Calculated properties

Formula & Space group & Method & Result \\
\hline
GaCo₂Sm₆ & No. 71 & r2SCAN & minimum Co–Co interatomic distance 2.21 Å; first-neighbor distance r(Sm–Co) 2.75 Å; first-neighbor distance r(Sm–Ga) 3.06 Å \\
ZnNa₆F₁₂ & No. 148 & r2SCAN & first-neighbor distance r(Zn–F) 1.94 Å; minimum F–F interatomic distance 1.98 Å; first-neighbor distance r(Na–F) 2.25 Å \\
NiY₅S₄ & No. 12 & r2SCAN & first-neighbor distance r(Y–Ni) 2.69 Å; first-neighbor distance r(Y–S) 2.75 Å \\
Ag₃MgCa₂ & No. 194 & r2SCAN & first-neighbor distance r(Mg–Ag) 2.85 Å; first-neighbor distance r(Ca–Ag) 3.26 Å \\
Zr₃Si₂ & No. 127 & r2SCAN & minimum Si–Si interatomic distance 2.45 Å; first-neighbor distance r(Zr–Si) 2.76 Å \\
Ir₂RhFe & No. 12 & r2SCAN & first-neighbor distance r(Fe–Ir) 2.64 Å; first-neighbor distance r(Rh–Ir) 2.68 Å \\
Cs₅P₅Se₁₂ & No. 81 & r²SCAN+rVV10 & first-neighbor distance r(P–Se) 2.13 Å; first-neighbor distance r(Cs–Se) 3.62 Å \\
Rh₄MgCu₂S₈ & No. 166 & r2SCAN & first-neighbor distance r(Cu–S) 2.20 Å; first-neighbor distance r(Rh–S) 2.35 Å; first-neighbor distance r(Cu–Mg) 2.49 Å \\
Ga₂Fr₂As₂Se & No. 12 & r²SCAN+rVV10 & first-neighbor distance r(Ga–Se) 2.46 Å; first-neighbor distance r(Ga–As) 2.51 Å; first-neighbor distance r(Fr–Se) 3.50 Å \\
Ca₆Sr₂Ba & No. 187 & r2SCAN & minimum Ca–Ca interatomic distance 3.72 Å; minimum Ba–Ba interatomic distance 4.07 Å; minimum Sr–Sr interatomic distance 4.07 Å \\
Ba₃Si₂P₄ & No. 15 & r²SCAN+rVV10 & first-neighbor distance r(Si–P) 2.20 Å; first-neighbor distance r(Ba–P) 3.19 Å \\
AgZn5Al2 & Pbam & r2SCAN & first-neighbor distance r(Zn–Al) 2.67 Å; first-neighbor distance r(Ag–Zn) 2.71 Å; minimum Zn–Zn interatomic distance 2.71 Å \\
potassium strontium hexanitrocuprate(II) & No. 69 & r2SCAN & first-neighbor distance r(N–O) 1.24 Å; first-neighbor distance r(Cu–N) 2.03 Å; first-neighbor distance r(Sr–O) 2.69 Å; first-neighbor distance r(K–O) 3.02 Å \\
InCr₄GeN₂ & No. 187 & r2SCAN & first-neighbor distance r(Cr–N) 1.97 Å; first-neighbor distance r(Cr–Ge) 2.62 Å; first-neighbor distance r(Cr–In) 2.94 Å \\
Fe₂LiRbBr₈ & No. 12 & r²SCAN+U+rVV10 & first-neighbor distance r(Fe–Br) 2.34 Å; first-neighbor distance r(Li–Br) 2.66 Å; first-neighbor distance r(Rb–Br) 3.43 Å \\
WLi₂SiN₄ & No. 82 & r2SCAN & first-neighbor distance r(Si–N) 1.74 Å; first-neighbor distance r(W–N) 1.86 Å; first-neighbor distance r(Li–N) 2.12 Å \\
SnRu₂Y₅ & No. 140 & r2SCAN & first-neighbor distance r(Y–Ru) 2.85 Å; first-neighbor distance r(Y–Sn) 3.30 Å \\
C₁₄H₁₆O₂Pd & No. 20 & r²SCAN+rVV10 & first-neighbor distance r(H–C) 1.09 Å; first-neighbor distance r(C–O) 1.25 Å; first-neighbor distance r(Pd–C) 2.20 Å \\
Cr₂CeNa₃Se₆ & No. 12 & r2SCAN & first-neighbor distance r(Cr–Se) 2.61 Å; first-neighbor distance r(Na–Se) 2.84 Å; first-neighbor distance r(Ce–Se) 2.92 Å \\
BaMg4In & Cmcm & r2SCAN & first-neighbor distance r(Mg–In) 2.89 Å; minimum Mg–Mg interatomic distance 2.94 Å; first-neighbor distance r(Ba–Mg) 3.57 Å \\
ThRu2GeSi & I4mm & r2SCAN & first-neighbor distance r(Ru–Si) 2.37 Å; first-neighbor distance r(Ru–Ge) 2.46 Å; first-neighbor distance r(Th–Ru) 3.20 Å \\
C12H10Eu2O16 & P-1 & r²SCAN+rVV10 & first-neighbor distance r(H–O) 0.97 Å; first-neighbor distance r(H–C) 1.09 Å; first-neighbor distance r(C–O) 1.24 Å; minimum C–C interatomic distance 1.39 Å; first-neighbor distance r(Eu–O) 2.36 Å \\
Ga₄Ti₈C₃N & No. 164 & r2SCAN & first-neighbor distance r(Ti–N) 2.09 Å; first-neighbor distance r(Ti–C) 2.10 Å; first-neighbor distance r(Ti–Ga) 2.79 Å \\
Au₂Pt₄Si₇ & No. 12 & r2SCAN & first-neighbor distance r(Pt–Si) 2.41 Å; first-neighbor distance r(Au–Si) 2.47 Å \\